Simulation summary

Crystal, Functional, Interfacial work of separation [J/m²], W_ad (capped at 2γ_metal) [J/m²], Contact angle [deg], Equilibrium interface separation d_eq [Å]
Sb(0001) in contact with TaC(110), r2SCAN+rVV10, 1.53, 0.60, 0, 2.32